Computed values

According to r2SCAN, Ca2Hg2Te [R-3m, no. 166] has an E_form of -0.97 eV atom⁻¹.
At the r2SCAN level, ThC3 [R-3m] shows an E_form of -0.05 eV atom⁻¹.
According to r2SCAN, NaBa3SbO6 [R-3c, no. 167] has an E_form of -2.52 eV atom⁻¹.
At the r2SCAN level, Zr3B4C [P6_3/mmc, no. 194] shows an E_form of -1.02 eV atom⁻¹.
At the r2SCAN level, dihafnium nitride [P-3m1, no. 164] shows an E_form of -1.36 eV atom⁻¹.
According to r2SCAN, ThZr2B6 [P6/mmm] has an E_form of -0.87 eV atom⁻¹.
At the r2SCAN+rVV10 level, InGaSe2 [Pmn2_1, no. 31] shows an E_form of -0.60 eV atom⁻¹.
According to r2SCAN, CrP3 [Pnma, no. 62] (spin-paired calculation) has an E_form of -0.25 eV atom⁻¹.
At the r2SCAN level, Ba2RhH4 [I4/mmm] shows an E_form of -0.62 eV atom⁻¹.
According to r2SCAN, Tl2Pd3S4 [Fmmm, no. 69] has an E_form of -0.46 eV atom⁻¹.
At the r2SCAN level, KNa2BN2 [I4/mmm, no. 139] shows an E_form of -0.66 eV atom⁻¹.
At the r2SCAN level, ScVB4 [Immm, no. 71] shows an E_form of -0.85 eV atom⁻¹.
According to r2SCAN, K2Lu2SnO6 [Cmcm, no. 63] has an E_form of -2.70 eV atom⁻¹.
According to r2SCAN, Pd5B2 [C2/c, no. 15] has an E_form of -0.26 eV atom⁻¹. In experiments on Pd5B2 (C2/c), the formation enthalpy is -179.3 kJ/mol (Mn5C2 type).
According to r2SCAN, ZnInGaSe4 [R3m, no. 160] has an E_form of -0.68 eV atom⁻¹.
At the r2SCAN level, Rb2Au2Cd [P4/mbm, no. 127] shows an E_form of -0.21 eV atom⁻¹.